Within r²SCAN, the complex formed by a scandium-for-silicon substitution and hydrogen at an interstitial site (Sc_Si–Hᵢ) in 4H-carborundum (Si k-site, spin moment 1 μB at q = -1, 0 μB at q = -2, not the ground-state structure at q = -1 but a metastable one) (remark: one charge is never the lowest (negative U); such energies were too low in their lab check) is found to have a vertical transition energy for radiative electron capture, initial charge state -1 of 1.13 eV, an optical ionization energy (vertical) for electron detrapping from charge -2 of 1.92 eV, a vertical photoluminescence energy for hole capture at charge -2 of 0.69 eV and a vertical absorption energy for exciting a valence band electron to the defect at charge -1 of 1.48 eV.
Within HISS, the complex formed by a niobium-for-hafnium substitution and a silicon-for-hafnium substitution (NbHf–SiHf) in baddeleyite-type hafnium dioxide (N↑ − N↓ equivalent to 2 μB at q = -1 and 1 μB at q = -2, higher-lying local minimum at q = -2) (remark: the host also self-traps holes; such values missed their lab check) is found to have a vertical photoluminescence energy for hole capture at charge -2 of 5.28 eV.
Within r²SCAN, a nitrogen-for-oxygen substitution (NO) in θ-aluminium oxide [C2/m] (O site with 4 Al ligands, mean bond length 1.93 Å, net spin moment 1 μB when the charge is 0 and 0 μB when it is -1, metastable geometry at charge 0) (remark: such energies were too low in their lab check) is found to have a vertical transition energy for radiative electron capture, initial charge state 0 of 2.81 eV and a vertical absorption energy for exciting a valence band electron to the defect at charge 0 of 2.76 eV.
Within r²SCAN, the complex formed by substitutional platinum and carbon at an interstitial site (Pt_Si–Cᵢ) in diamond cubic elemental silicon [Fd3̄m] (N↑ − N↓ equivalent to 1 μB at q = +1 and 0 μB at q = 0, higher-lying local minimum at q = +1) (remark: the same atoms are lower as another defect; the spin is unsure; such energies were too low in their lab check) is found to have a vertical transition energy for radiative electron capture, initial charge state +1 of 0.69 eV and a vertical absorption energy for exciting a valence band electron to the defect at charge +1 of 0.08 eV.
A copper-for-lanthanum substitution (CuLa) in A-type lanthanum(III) oxide (total magnetic moment 0 μB for q = 0 and 1 μB for q = -1) was studied in DD-r²SCAN (remark: it has rearranged away from the named sites; such values missed their lab check), where its vertical transition energy for radiative electron capture, initial charge state 0 equals 2.87 eV and its optical ionization energy (vertical) for electron detrapping from charge -1 equals 5.46 eV.
A beryllium-for-gallium substitution (BeGa) in β-gallia [C2/m] (4-coordinate Ga site, mean Ga–O bond length 1.84 Å, spin-only moments 2 μB (charge +1) and 1 μB (charge 0)) was studied in HSE06 (remark: the same atoms are lower as another defect; such energies were too low in their lab check), where its vertical transition energy for radiative electron capture, initial charge state +1 equals 2.34 eV.
Within DD-r²SCAN, Ti on Si's site next to interstitial H in beta-Si3N4 [P63/m] (net spin 0 μB at charge -1 and 1 μB at charge -2) (remark: such values missed their lab check) is found to have a vertical transition energy for radiative electron capture, initial charge state -1 of 1.15 eV, an optical ionization energy (vertical) for electron detrapping from charge -2 of 2.78 eV, a vertical photoluminescence energy for hole capture at charge -2 of 4.17 eV and a vertical absorption energy for exciting a valence band electron to the defect at charge -1 of 5.80 eV.
Within r²SCAN, an iridium-for-zirconium substitution (IrZr) in monoclinic zirconium oxide (total magnetic moment 0 μB for q = -1 and 1 μB for q = -2) (remark: a lower electronic state was found; one charge is never the lowest (negative U); the host also self-traps holes; such energies were too low in their lab check) is found to have a vertical photoluminescence energy for hole capture at charge -2 of 0.71 eV.
Within DD-r²SCAN, the complex formed by an oxygen vacancy defect and hydrogen at an interstitial site (Vac_O–Hᵢ) in hafnium zirconate [Pc] (at an O site coordinated by 1 Hf and 2 Zr (mean distance 2.11 Å), magnetic moment 0 μB in charge state +1 and 1 μB in charge state 0) (remark: one charge is never the lowest (negative U); such values missed their lab check) is found to have a vertical transition energy for radiative electron capture, initial charge state +1 of 0.16 eV and an optical ionization energy (vertical) for electron detrapping from charge 0 of 1.96 eV.
A silver-for-indium substitution (AgIn) in bixbyite indium sesquioxide (In site with 6 O ligands, mean bond length 2.18 Å, net spin moment 1 μB when the charge is +1 and 0 μB when it is 0, metastable geometry at charge 0) was studied in HSE06 (remark: a lower electronic state was found; the host also self-traps holes; such energies were too low in their lab check), where its vertical photoluminescence energy for hole capture at charge 0 equals 0.27 eV and its vertical absorption energy for exciting a valence band electron to the defect at charge +1 equals 1.99 eV.
Substitutional vanadium in diamond (carbon) (total magnetic moment 0 μB for q = +1 and 1 μB for q = 0) was studied in HSE06 (remark: such energies were too low in their lab check), where its vertical transition energy for radiative electron capture, initial charge state +1 equals 3.19 eV, its optical ionization energy (vertical) for electron detrapping from charge 0 equals 4.31 eV, its vertical photoluminescence energy for hole capture at charge 0 equals 0.98 eV and its vertical absorption energy for exciting a valence band electron to the defect at charge +1 equals 2.10 eV.
Be on Ga's site next to Ca on Ga's site in wurtzite GaN [P63mc] (net spin 1 μB at charge -1 and 0 μB at charge -2) was studied in HISS (remark: the pair isn't bound at some charges; such values missed their lab check), where its vertical transition energy for radiative electron capture, initial charge state -1 equals 1.47 eV, its optical ionization energy (vertical) for electron detrapping from charge -2 equals 3.02 eV, its vertical photoluminescence energy for hole capture at charge -2 equals 1.04 eV and its vertical absorption energy for exciting a valence band electron to the defect at charge -1 equals 2.58 eV.
Within HISS, a niobium-for-germanium substitution (NbGe) in tetragonal germanium oxide (total magnetic moment 0 μB for q = +1 and 1 μB for q = 0) (remark: such values missed their lab check) is found to have a vertical transition energy for radiative electron capture, initial charge state +1 of 0.80 eV, an optical ionization energy (vertical) for electron detrapping from charge 0 of 2.60 eV, a vertical photoluminescence energy for hole capture at charge 0 of 2.44 eV and a vertical absorption energy for exciting a valence band electron to the defect at charge +1 of 4.24 eV.